First-principles data

| Formula | Space group | Case | Method | Theoretical electronic band gap [eV] |
|---|---|---|---|---|
| Ge3O4 | P21/c | -0.75% strain applied along the [001] axis | DD-RSH-CAM | 3.8 |
| Nb4N4SO3 | P1 | - | GW (G0W0 from r2SCAN) | 1.8 |
| Zr2N2Se | P63/mmc | under biaxial strain of -0.5% in the (0001) plane | HISS | 1.6 |
| alpha-CdSO4 | Pmn21 | - | r2SCANh | 4.9 |
| RbTlGe2Cl6 | R3 | - | DD-RSH-CAM+SOC | 3.5 |
| LaPbO | P4/nmm | - | HSE06 | 0.0 |
| Sr2Ga2Si2PN5 | P1 | on the lattice of Sr2Al2Si2PN5 | r2SCAN+SOC | 3.0 |
| Y3AgAuIn | I4/mmm | - | HSEsol | 0.0 |